DFT results

* wurtzite-stannite MgCu$_2$SiSe$_4$, point defect B$_\text{Si}$, substituted fraction x = 1/4: GGA-PBEsol energy of substitution 1.17 eV
* TiSiO4 (P63mc), (10-10) surface, 4.8 Å film: mTASK E$_{vac}$ − E$_{VBM}$ 6.46 eV
* monoclinic ordered ScSn$_{0.5}$Ge$_{0.5}$SbTe$_4$ (Pm, #6): evGW0@r2SCAN calculated bandgap 0.65 eV
* orthorhombic Sr$_2$PdAuIn$_4$ (Amm2, #38): r2SCAN meta-GGA atomic volume 25.3 Å³ per atom